Within r²SCAN+rVV10, TeS$_2$ (P2$_1$/c) (no spin) is found to have a formation energy from the elements of 0.06 eV per atom. Within r²SCAN, Co$_5$Ga$_8$ (P4/mmm) (remark: the magnetic order is undecided) is found to have a largest site-resolved magnetic moment of 0.85 μB, a net magnetization of 0.05 T, an absolute spin polarisation at the Fermi level of 14 % and a FM stabilisation energy against the most favourable competing order of -2 meV per magnetic atom. MnFeGe$_2$ (P2$_1$) was studied in r²SCAN, where its atomic volume equals 13.6 Å3/atom. Within r²SCAN, Mn$_3$Ni$_{14}$Be$_8$Si$_3$ (P4/mmm) is found to have a crystallographic density D$_x$ of 6.88 g/cm^3, an E$_{compound}$ − E$_{competing}$ phases of 41 meV per atom, a cohesive energy E$_c$ of 4.70 eV per atom and a density of states at the Fermi level of 0.36 per eV per atom.